When the second transition state in the aqueous cleavage of the Si-N bond of Si(NH2)2-NH in the ring Si(NH2)2NH(SiH2NH)3 (a cluster model of silicon nitride) by HF with H3O⁺ (3 further explicit waters, etchant at 1 mol/L, its parts already together, associative path; at this point: 2 H transfers) is calculated with B3LYP-D4/C-PCM, the r(Si–N_leaving) is 1.730 Å and the imaginary frequency (absolute value) is 677 cm-1.